Simulation summary

Sr3GaGe3 (C2/m) was studied in DFT-r2SCAN, where its intermediate-to-maximum principal plasma frequency ratio equals 0.56, its planar-surface αs equals 55 %, its visible light transmittance of a film 10 nm thick equals 27 %, its negative of the ratio of the real to the imaginary part of the permittivity at 633 nm equals 0.00, its spectral reflectance at 633 nm equals 44 % and its polarised reflectance contrast ΔR at 633 nm equals 5 points.

Within DFT-r2SCAN, orthorhombic TmNiGe (Pnma, no. 62) is found to have an intermediate-to-maximum principal plasma frequency ratio of 0.74, a planar-surface αs of 51 %, a visible light transmittance of a film 10 nm thick of 32 %, a negative of the ratio of the real to the imaginary part of the permittivity at 633 nm of 0.00, a spectral reflectance at 633 nm of 49 % and a polarised reflectance contrast ΔR at 633 nm of 13 points.

rhombohedral TiTa2Nb2 (R-3m, no. 166) was studied in DFT-r2SCAN, where its intermediate-to-maximum principal plasma frequency ratio equals 1, its planar-surface αs equals 31 %, its visible light transmittance of a film 10 nm thick equals 33 %, its negative of the ratio of the real to the imaginary part of the permittivity at 633 nm equals 0.48, its spectral reflectance at 633 nm equals 56 % and its polarised reflectance contrast ΔR at 633 nm equals 0 points.

La4ZnTe3 (R-3m) was studied in DFT-r2SCAN, where its intermediate-to-maximum principal plasma frequency ratio equals 0.98, its planar-surface αs equals 52 %, its visible light transmittance of a film 10 nm thick equals 67 %, its negative of the ratio of the real to the imaginary part of the permittivity at 633 nm equals 0.19, its spectral reflectance at 633 nm equals 34 % and its polarised reflectance contrast ΔR at 633 nm equals 3 points.

hexagonal Nb4AlC3 (P63/mmc, no. 194) was studied in DFT-r2SCAN, where its intermediate-to-maximum principal plasma frequency ratio equals 1, its planar-surface αs equals 45 %, its visible light transmittance of a film 10 nm thick equals 15 %, its negative of the ratio of the real to the imaginary part of the permittivity at 633 nm equals 0.00, its spectral reflectance at 633 nm equals 59 % and its polarised reflectance contrast ΔR at 633 nm equals 11 points.

monoclinic CuV2Te4 (Pm, no. 6) was studied in DFT-r2SCAN, where its intermediate-to-maximum principal plasma frequency ratio equals 0.81, its planar-surface αs equals 61 %, its visible light transmittance of a film 10 nm thick equals 41 %, its negative of the ratio of the real to the imaginary part of the permittivity at 633 nm equals 0.00, its spectral reflectance at 633 nm equals 37 % and its polarised reflectance contrast ΔR at 633 nm equals 7 points.

L21 Pd2MnAl was studied in DFT-r2SCAN, where its intermediate-to-maximum principal plasma frequency ratio equals 1, its planar-surface αs equals 32 %, its visible light transmittance of a film 10 nm thick equals 46 %, its negative of the ratio of the real to the imaginary part of the permittivity at 633 nm equals 0.77, its spectral reflectance at 633 nm equals 58 % and its polarised reflectance contrast ΔR at 633 nm equals 0 points.

Within DFT-r2SCAN, orthorhombic Y2AuSn (Amm2, no. 38) is found to have an intermediate-to-maximum principal plasma frequency ratio of 0.54, a planar-surface αs of 50 %, a visible light transmittance of a film 200 nm thick of 0.00 %, a negative of the ratio of the real to the imaginary part of the permittivity at 555 nm of 0.02, a spectral reflectance at 555 nm of 48 % and a polarised reflectance contrast ΔR at 555 nm of 15 points.

tetragonal BiU2ON (I-4m2, no. 119) was studied in DFT-r2SCAN, where its intermediate-to-maximum principal plasma frequency ratio equals 1, its planar-surface αs equals 57 %, its visible light transmittance of a film 200 nm thick equals 0.00 %, its negative of the ratio of the real to the imaginary part of the permittivity at 555 nm equals 0.00, its spectral reflectance at 555 nm equals 39 % and its polarised reflectance contrast ΔR at 555 nm equals 6 points.

Within r2SCAN+rVV10, Bi2In2Se5 (P-3m1) is found to have an intermediate-to-maximum principal plasma frequency ratio of 1, a planar-surface αs of 53 %, a visible light transmittance of a film 10 nm thick of 21 %, a negative of the ratio of the real to the imaginary part of the permittivity at 1550 nm of 0.00, a spectral reflectance at 1550 nm of 47 % and a polarised reflectance contrast ΔR at 1550 nm of 4 points.

Within DFT-r2SCAN, rhombohedral Y2Fe2Ni15 (R-3m, no. 166) is found to have an intermediate-to-maximum principal plasma frequency ratio of 0.98, a planar-surface αs of 34 %, a visible light transmittance of a film 10 nm thick of 19 %, a negative of the ratio of the real to the imaginary part of the permittivity at 633 nm of 0.19, a spectral reflectance at 633 nm of 60 % and a polarised reflectance contrast ΔR at 633 nm of 1 points.

Sr3Au8Sn3 (Pnnm) was studied in DFT-r2SCAN, where its intermediate-to-maximum principal plasma frequency ratio equals 0.66, its planar-surface αs equals 38 %, its visible light transmittance of a film 10 nm thick equals 26 %, its negative of the ratio of the real to the imaginary part of the permittivity at 633 nm equals 0.34, its spectral reflectance at 633 nm equals 61 % and its polarised reflectance contrast ΔR at 633 nm equals 8 points.

Within DFT-r2SCAN, cubic SrPt2 (Fd-3m, no. 227) is found to have an intermediate-to-maximum principal plasma frequency ratio of 1, a planar-surface αs of 40 %, a visible light transmittance of a film 10 nm thick of 27 %, a negative of the ratio of the real to the imaginary part of the permittivity at 633 nm of 0.48, a spectral reflectance at 633 nm of 64 % and a polarised reflectance contrast ΔR at 633 nm of 0 points.

rhombohedral Ta5W2 (R-3m, no. 166) was studied in DFT-r2SCAN, where its intermediate-to-maximum principal plasma frequency ratio equals 1, its planar-surface αs equals 35 %, its visible light transmittance of a film 200 nm thick equals 0.00 %, its negative of the ratio of the real to the imaginary part of the permittivity at 555 nm equals 0.00, its spectral reflectance at 555 nm equals 49 % and its polarised reflectance contrast ΔR at 555 nm equals 4 points.

Within DFT-r2SCAN, tetragonal Ti4FeZn (P4/mmm, no. 123) is found to have an intermediate-to-maximum principal plasma frequency ratio of 1, a planar-surface αs of 42 %, a visible light transmittance of a film 10 nm thick of 17 %, a negative of the ratio of the real to the imaginary part of the permittivity at 633 nm of 0.01, a spectral reflectance at 633 nm of 61 % and a polarised reflectance contrast ΔR at 633 nm of 0 points.

Within DFT-r2SCAN, Ti2AlC MAX phase (P63/mmc, no. 194) is found to have an intermediate-to-maximum principal plasma frequency ratio of 1, a planar-surface αs of 49 %, a visible light transmittance of a film 200 nm thick of 0.00 %, a negative of the ratio of the real to the imaginary part of the permittivity at 555 nm of 0.00, a spectral reflectance at 555 nm of 44 % and a polarised reflectance contrast ΔR at 555 nm of 5 points.

tetragonal Sm9Ga4 (I4/m, no. 87) was studied in DFT-r2SCAN, where its intermediate-to-maximum principal plasma frequency ratio equals 1, its planar-surface αs equals 44 %, its visible light transmittance of a film 10 nm thick equals 23 %, its negative of the ratio of the real to the imaginary part of the permittivity at 633 nm equals 0.03, its spectral reflectance at 633 nm equals 56 % and its polarised reflectance contrast ΔR at 633 nm equals 2 points.

Within DFT-r2SCAN, tetragonal NiZr2N2 (I4/mmm, no. 139) is found to have an intermediate-to-maximum principal plasma frequency ratio of 1, a planar-surface αs of 51 %, a visible light transmittance of a film 200 nm thick of 0.00 %, a negative of the ratio of the real to the imaginary part of the permittivity at 555 nm of 0.00, a spectral reflectance at 555 nm of 36 % and a polarised reflectance contrast ΔR at 555 nm of 20 points.

trigonal Pd2SnSe3 (P-3m1, no. 164) was studied in r2SCAN+rVV10, where its intermediate-to-maximum principal plasma frequency ratio equals 1, its planar-surface αs equals 40 %, its visible light transmittance of a film 10 nm thick equals 20 %, its negative of the ratio of the real to the imaginary part of the permittivity at 633 nm equals 0.00, its spectral reflectance at 633 nm equals 58 % and its polarised reflectance contrast ΔR at 633 nm equals 1 points.

Within DFT-r2SCAN, orthorhombic HfBi (Cmcm, no. 63) is found to have an intermediate-to-maximum principal plasma frequency ratio of 1, a planar-surface αs of 48 %, a visible light transmittance of a film 10 nm thick of 21 %, a negative of the ratio of the real to the imaginary part of the permittivity at 633 nm of 0.00, a spectral reflectance at 633 nm of 52 % and a polarised reflectance contrast ΔR at 633 nm of 5 points.

LiCa2Ga3 (Cm) was studied in DFT-r2SCAN, where its intermediate-to-maximum principal plasma frequency ratio equals 0.93, its planar-surface αs equals 45 %, its visible light transmittance of a film 10 nm thick equals 23 %, its negative of the ratio of the real to the imaginary part of the permittivity at 633 nm equals 0.00, its spectral reflectance at 633 nm equals 56 % and its polarised reflectance contrast ΔR at 633 nm equals 6 points.

Cu2GeTe3 (Imm2) was studied in DFT-r2SCAN (remark: only rough, in a semimetal), where its intermediate-to-maximum principal plasma frequency ratio equals 0.76.

Sc3AgGa2 (P-3m1) was studied in DFT-r2SCAN, where its intermediate-to-maximum principal plasma frequency ratio equals 1, its planar-surface αs equals 48 %, its visible light transmittance of a film 200 nm thick equals 0.00 %, its negative of the ratio of the real to the imaginary part of the permittivity at 555 nm equals 0.00, its spectral reflectance at 555 nm equals 49 % and its polarised reflectance contrast ΔR at 555 nm equals 0 points.

LuFe2Al10 (Cmcm) was studied in DFT-r2SCAN, where its intermediate-to-maximum principal plasma frequency ratio equals 0.97, its planar-surface αs equals 40 %, its visible light transmittance of a film 10 nm thick equals 13 %, its negative of the ratio of the real to the imaginary part of the permittivity at 532 nm equals 0.00, its spectral reflectance at 532 nm equals 60 % and its polarised reflectance contrast ΔR at 532 nm equals 7 points.

hexagonal Ti4GaC2 (P63/mmc, no. 194) was studied in r2SCAN+rVV10, where its intermediate-to-maximum principal plasma frequency ratio equals 1, its planar-surface αs equals 47 %, its visible light transmittance of a film 10 nm thick equals 31 %, its negative of the ratio of the real to the imaginary part of the permittivity at 633 nm equals 0.00, its spectral reflectance at 633 nm equals 51 % and its polarised reflectance contrast ΔR at 633 nm equals 6 points.

tetragonal Zr4TaC4 (I4/m, no. 87) was studied in r2SCAN+rVV10, where its intermediate-to-maximum principal plasma frequency ratio equals 1, its planar-surface αs equals 51 %, its visible light transmittance of a film 10 nm thick equals 31 %, its negative of the ratio of the real to the imaginary part of the permittivity at 633 nm equals 0.00, its spectral reflectance at 633 nm equals 46 % and its polarised reflectance contrast ΔR at 633 nm equals 6 points.

Ba2CuGa (R3m) was studied in DFT-r2SCAN, where its intermediate-to-maximum principal plasma frequency ratio equals 1, its planar-surface αs equals 39 %, its visible light transmittance of a film 10 nm thick equals 52 %, its negative of the ratio of the real to the imaginary part of the permittivity at 633 nm equals 1.20, its spectral reflectance at 633 nm equals 66 % and its polarised reflectance contrast ΔR at 633 nm equals 32 points.

hexagonal Hf9W4As (P63/mmc, no. 194) was studied in DFT-r2SCAN, where its intermediate-to-maximum principal plasma frequency ratio equals 0.73, its planar-surface αs equals 44 %, its visible light transmittance of a film 200 nm thick equals 0.00 %, its negative of the ratio of the real to the imaginary part of the permittivity at 555 nm equals 0.00, its spectral reflectance at 555 nm equals 53 % and its polarised reflectance contrast ΔR at 555 nm equals 0 points.

Within DFT-r2SCAN, orthorhombic Dy3Al4 (Immm, no. 71) is found to have an intermediate-to-maximum principal plasma frequency ratio of 0.67, a planar-surface αs of 46 %, a visible light transmittance of a film 200 nm thick of 0.00 %, a negative of the ratio of the real to the imaginary part of the permittivity at 555 nm of 0.00, a spectral reflectance at 555 nm of 48 % and a polarised reflectance contrast ΔR at 555 nm of 8 points.

Within DFT-r2SCAN, monoclinic Zr4GeSb7 (Pm, no. 6) is found to have an intermediate-to-maximum principal plasma frequency ratio of 0.81, a planar-surface αs of 48 %, a visible light transmittance of a film 10 nm thick of 17 %, a negative of the ratio of the real to the imaginary part of the permittivity at 633 nm of 0.00, a spectral reflectance at 633 nm of 52 % and a polarised reflectance contrast ΔR at 633 nm of 7 points.

hexagonal CaCuP (P63/mmc, no. 194) (wavelength: 827, thickness: 10) was studied in DFT-r2SCAN (remark: only rough, in a semimetal), where its intermediate-to-maximum principal plasma frequency ratio equals 1.

Within DFT-r2SCAN, monoclinic Mg2WN3 (C2/c, no. 15) (remark: only rough, in a semimetal) is found to have an intermediate-to-maximum principal plasma frequency ratio of 0.48.